DFT results

r²SCAN ΔSCF on r²SCAN+rVV10 geometries run on pristine p(2×2)-reconstructed Ge(100) with buckled dimers, surface Ge atom (bonded to H and 3 Ge; 0.5 Å below the adsorbate-free surface's top heavy atom) beside reacted H2Se (split into HSe (on Ge) and H (on Ge)), surface coverage 0.78 nm⁻² (remark: its lab check passed, but had no case like this; a 3p hole stands in for the 3d one; other products may be lower) finished: EB(Ge 3d5/2) (adsorbate-free surface E_vac = 0, calibrated to one experimental line) = 34.03 eV, XPS chemical shift of Ge 3d5/2 from the substrate component = 0.23 eV, ΔBE_initial(Ge 3d5/2) vs. substrate peak = 0.08 eV, relaxation contribution to the Ge 3d5/2 chemical shift with respect to the substrate peak = 0.15 eV